At the PET-MAD corrected by r2SCAN, by classical dynamics level, LiCaN (Pnma) (element: Li, temperature: 600, vacancies: 2) shows a log₁₀ σ_Li (ionic, 600 K, 2% of Li sites vacant, value or upper limit) of 0.04 log₁₀ of S/cm and an activation energy for Li diffusion with 2% Li vacancies from MD with a DFT-corrected potential of 0.03 eV.